crystal & symmetry & system & method & remark & result \\
\hline
TiW$_2$NbSe$_8$ & P$\bar{6}$m2 & Ta atom occupying a W lattice site (Ta$_{\mathrm{W}}$), 1 in 8 & r2SCAN+rVV10 & - & lattice parameter a 3.394 Å; lattice constant c 25.94 Å; mean dopant-site bond length (CN = 6) 2.576 Å; relative change in mean atomic volume 0.633 % \\
Fe$_2$Pd$_7$ & Fmmm & (010) face, 11.3 Å film & GGA-PBEsol & - & WF 4.94 eV \\
TaNb$_2$MoCo$_8$ & Cm & - & HSE06 hybrid DFT & - & density of electronic states g(E) within roughly 0.4 eV on either side of the Fermi level 0.519 states/eV per atom; DOS spin polarization near E$_F$ 14.77 % \\
ZrO$_2$ (zirconium(IV) oxide) & - & (110) thin film, about 7 Å thick, with Se for the outermost O & GGA-PBEsol & - & electron affinity χ 4.55 eV \\
Pd$_4$Au$_3$ & - & (001) thin film, about 10 Å thick ({110} on the underlying cubic axes) & GGA-PBEsol & - & density of electronic states g(E) within roughly 0.2 eV on either side of the Fermi level 1.220 states/eV per atom \\
KHI2 & I4/mcm & - & PET-OMat-S (machine-learned potential) & without LO-TO splitting & highest-frequency Γ mode without LO–TO splitting 771 1/cm \\
Nb$_5$Ru$_6$Pd & Immm & - & r2SCAN meta-GGA & - & lattice parameter a 4.324 Å; cell length b 6.736 Å; lattice constant c 12.82 Å; volumetric mass density 10.47 g/cm^3; average nearest-neighbor distance ⟨d$_{NN}$⟩ 2.656 Å; shortest nearest-neighbor distance 2.625 Å \\
ordered Rb$_{0.5}$K$_{0.5}$BiO$_2$ & C2 & (100) face, 9.8 Å film & GGA-PBEsol & - & theoretical VBM–CBM gap 2.10 eV \\
Au3Ag4 & - & (001) film, about 12 Å thick, with Pd for the outermost Ag & HSE06 hybrid DFT & doubtful & WF 4.76 eV \\
Zr$_2$NbSi$_2$ & P4/mbm & - & r2SCAN meta-GGA & - & lattice parameter a 6.884 Å; lattice constant c 3.747 Å \\
ZnCdSn2Sb4 & I-4 & - & GAM & - & G$_{VRH}$ 18.88 GPa; aggregate Young's modulus Y (VRH) 47.18 GPa; highest zone-center phonon frequency of the computed cell 162.7 1/cm; ΔE$_{mix}$ vs. I$\bar{4}$2d ZnSnSb$_2$ and I$\bar{4}$2d CdSnSb$_2$ 4.098 meV/atom; Poisson's ratio (Voigt–Reuss–Hill average) 0.250; v$_L$ (polycrystal) 3.318 km s⁻¹ \\
Y$_2$HfRh$_2$ & P4/mbm & - & MACE-MPA-0 (machine-learned potential) & - & lowest zone-centre optic mode frequency (negative when imaginary) 44.69 1/cm \\
ordered Ta$_{0.5}$Nb$_{0.5}$WRu$_2$Co$_4$ & I4mm & - & r2SCAN meta-GGA & - & cell volume per atom 12.5 Å³ per atom \\
Fe$_2$Ge & P$\bar{6}$2m & Al atom occupying a Fe lattice site (Al$_{\mathrm{Fe}}$) (12-fold site), 1 in 18 & r2SCAN meta-GGA & doubtful: the cells may differ in a second way, such as a distortion that only some of them made, so their differences needn't come from the stated change & density of electronic states g(E) within roughly 0.4 eV on either side of the Fermi level 0.553 states/eV per atom; DOS spin polarization near E$_F$ -39.79 %; net spin magnetization integrated over the cell 36.9 μB; max. atomic spin moment m$_s$ 2.711 μB \\
Fe$_3$CoPd$_2$Ni$_6$ & Pm & neutral Ni antisite on the Pd site (Ni$_{\mathrm{Pd}}$) (next to 2 Co, 4 Fe, 4 Ni and 2 Pd), 24-atom cell, from the pure elements & r2SCAN+rVV10 & doubtful: it includes the strain energy of another functional's geometry & formation energy E$_f$ -0.02 eV \\
RuPt$_2$Ni$_2$Al$_5$ & P4mm & (110) face, 4.2 Å film & GGA-PBEsol & - & WF 4.91 eV \\